Calculated properties

Q: What does LAK on r2SCAN geometries give for an In atom (bonded to 5 O; 3.87 Å from the defect) at interstitial H (charge -1; as H on metal; nearest metals In at 1.9 Å, In at 2.0 Å, In at 2.8 Å, In at 3.0 Å and In at 3.3 Å) in a-In2O3 (remark: such values missed their lab check, which had only other elements; a learned potential made the glass; usually not the lowest form at this charge; the sign means little, as η is near 1)?
A: The quadrupole coupling C_Q of ¹¹⁵In is -147 MHz.

Q: What does LAK on r2SCAN geometries give for an In atom (bonded to 6 O at 2.02 to 2.57 Å) in indium gallium oxide (amorphous, 2 In per 1 Ga) (sample 5, generated by quenching, no defect introduced) (remark: such values missed their lab check, which had only other elements; a learned potential made the glass)?
A: The quadrupole coupling C_Q of ¹¹⁵In is -315 MHz.

Task: estimate the LAK on r2SCAN geometries result for an In atom (bonded to 5 O; 4.00 Å from the defect) at interstitial H (charge -1; as H on metal; nearest metals Ga at 1.9 Å, Ga at 2.0 Å, In at 2.0 Å, Zn at 2.6 Å and In at 3.3 Å) in amorphous 2:3:1 indium-gallium-zinc oxide (remark: such values missed their lab check, which had only other elements; a learned potential made the glass; usually not the lowest form at this charge).
Answer: quadrupole coupling C_Q of ¹¹⁵In 107 MHz

Q: What does r2SCAN with semicore states give for an In atom (bonded to 6 O at 2.10 to 2.57 Å) in amorphous 3:2:1 indium-gallium-zinc oxide (sample 8, generated by quenching, no defect introduced) (remark: such values missed their lab check, which had only other elements; a learned potential made the glass)?
A: The quadrupole coupling C_Q of ¹¹⁵In is 296 MHz.

Task: estimate the r2SCAN with semicore states result for an In atom (bonded to 4 O at 2.01 to 2.10 Å) in indium zinc oxide (amorphous, 1 In per 3 Zn) (sample 5, generated by quenching, no defect introduced) (remark: such values missed their lab check, which had only other elements; a learned potential made the glass).
Answer: quadrupole coupling C_Q of ¹¹⁵In 306 MHz

Q: What does HSE06 on r2SCAN geometries give for an In atom (with a share of the trapped electrons; neighbours O at 2.17, 2.17, 2.25 and 2.33 Å; nearest metal In at 2.91 Å; 2.66 Å from the defect) at an O vacancy holding one H (charge -1; as H on metal; the missing O was bonded to 3 In and 1 Ga; nearest metals In at 1.9 Å, In at 2.0 Å, Ga at 2.1 Å, In at 2.7 Å and Ga at 3.7 Å) in indium gallium oxide (amorphous, 3 In per 1 Ga) (remark: such values missed their lab check, which had only other elements; a learned potential made the glass; it may ionize in a larger cell; metals trap two of the electrons, and in HSE06 such forms are almost never as stable as charge +1)?
A: The quadrupole coupling C_Q of ¹¹⁵In is -201 MHz and the field-gradient asymmetry η is 0.20.

Q: What does HSE06 on r2SCAN geometries give for an In atom (bonded to 5 O and 1 H; to 6 O without the defect; 1.82 Å from the defect) at interstitial H (charge -1; as H on metal; nearest metals Zn at 1.7 Å, In at 1.8 Å, Zn at 2.7 Å, Zn at 2.8 Å and Zn at 3.0 Å) in amorphous 2:1:3 indium-gallium-zinc oxide (remark: such values missed their lab check, which had only other elements; a learned potential made the glass; usually not the lowest form at this charge; includes a lasting rearrangement of the glass; the sign means little, as η is near 1)?
A: The quadrupole coupling C_Q of ¹¹⁵In is -224 MHz.

Q: What does r2SCAN with semicore states give for an In atom (bonded to 5 O at 2.08 to 2.30 Å) in amorphous In-Ga-Zn oxide (In:Ga:Zn = 3:1:1) (defect-free, quenched sample 8) (remark: such values missed their lab check, which had only other elements; a learned potential made the glass)?
A: The quadrupole coupling C_Q of ¹¹⁵In is -276 MHz.

Task: estimate the LAK on r2SCAN geometries result for an In atom (with a share of the trapped electrons; neighbours O at 2.11, 2.15, 2.15, 2.26 and 2.47 Å; nearest metal Ga at 3.06 Å; 2.13 Å from the defect) at an O vacancy (charge 0; the missing O was bonded to 3 In and 1 Ga; nearest metals Ga at 1.6 Å, In at 2.1 Å, In at 2.3 Å, In at 2.6 Å and In at 3.2 Å) in indium gallium oxide (amorphous, 1 In per 1 Ga) (remark: such values missed their lab check, which had only other elements; a learned potential made the glass).
Answer: quadrupole coupling C_Q of ¹¹⁵In 172 MHz and field-gradient asymmetry η 0.68

Task: estimate the HSE06 on r2SCAN geometries result for an In atom (bonded to 6 O; 3.95 Å from the defect) at an O vacancy (charge 0; the missing O was bonded to 1 In and 2 Ga; nearest metals Ga at 1.3 Å, In at 1.9 Å, Ga at 2.0 Å, Zn at 3.3 Å and Ga at 3.4 Å) in amorphous 1:4:1 indium-gallium-zinc oxide (remark: such values missed their lab check, which had only other elements; a learned potential made the glass).
Answer: quadrupole coupling C_Q of ¹¹⁵In -175 MHz

Task: estimate the LAK on r2SCAN geometries result for an In atom (bonded to 5 O; 3.91 Å from the defect) at an O vacancy holding two H (charge 0; as two H on metals; the missing O was bonded to 3 In and 1 Zn; nearest metals In at 2.2 Å, Zn at 2.2 Å, In at 2.3 Å, In at 2.5 Å and Ga at 3.2 Å) in amorphous 4:1:1 indium-gallium-zinc oxide (remark: such values missed their lab check, which had only other elements; a learned potential made the glass).
Answer: quadrupole coupling C_Q of ¹¹⁵In 165 MHz

Q: What does r2SCAN meta-GGA give for an In atom (bonded to 6 O; 3.24 Å from the defect) at an O vacancy holding one H (charge +1; as H on metal; the missing O was bonded to 1 In and 2 Zn; nearest metals Zn at 1.8 Å, Zn at 1.9 Å, In at 2.0 Å, In at 3.2 Å and In at 3.7 Å) in indium zinc oxide (amorphous, 5 In per 1 Zn) (remark: such values missed their lab check, which had only other elements; a learned potential made the glass)?
A: The quadrupole coupling C_Q of ¹¹⁵In is -217 MHz and the field-gradient asymmetry η is 0.74.